Simulation summary

Formula, Symmetry, System, Method, Remark, Result
Br2 Cl4 Ho1 Sc1, F222, -, r²SCAN+rVV10, -, density ρ 3.56 g cm⁻³; energy above the convex hull of competing phases 12 meV/atom
Au2 P2 Pb1, Cmcm, -, r2SCAN, -, calculated E_gap 0.00 eV
Na2CN2 (disodium cyanamide), C2/m, -, r2SCAN, -, net magnetization 0.00 μB/atom
"beryllium-doped GaAs containing 40 mol% AlAs, with a dopant concentration of 10^17.6 cm⁻³, grown at 900 °C and anion share 0.5", -, -, VASP (PBEsol with hybrid band edges), -, log10 hole carrier concentration (cm-3) 17.52; μ − μ_sat -0.953 eV
3C-SiC grown at T = 2200 °C with anion share 1 and doped with Ga to a concentration of 10^16.5 cm^-3, -, -, our DFT code (r²SCAN), "in holes, at the solubility limit", log10 of the doping limit per cubic centimeter 20.05
Au/Ag(111) surface strained by −2%, -, -, RPBE, -, d-band centroid -3.55 eV; lowest swap energy with the first subsurface layer -0.05 eV; dissolution potential 1.55 V
Hg1 Mo2 Ta7, P4/nmm, -, r²SCAN+rVV10, -, atomic volume 17.6 Å3/atom
Al1 Be1 C2 Sc1, P2_1/m, -, r2SCAN, -, calculated E_gap 0.46 eV
InRhV2O8, C2/m, -, r2SCAN, -, formation enthalpy -2.07 eV per atom
"20 µm of 3C-BN, doped to 5e15 cm⁻³", -, -, Quantum ESPRESSO (PBE), an upper limit, log10 tunnel current at BV -20 A/cm²
CaRuIrSi2, I-4m2, (001) surface, r2SCAN, -, surface energy γ 1.18 J/m²
SiO2 with the LAU topology at 270 K and 1 bar, -, pure krypton gas, VASP (PBE-D3), -, intracrystal diffusional barrier 6.04 RT; log₁₀[KH/(mmol g⁻¹ bar⁻¹)] 1.41